Calculated properties

MoS₂ (monolayer) after 1:2 replacement of sulfur by oxygen (0.7 S nm⁻² replaced), 1.40 nm² surface cell by r2SCAN+rVV10 (remark: from a provisional projection) => mean O-Mo ICOHP (added O bonded to 3 Mo) -3.74 eV, mean O-Mo bond order ICOBI (added O bonded to 3 Mo) 0.56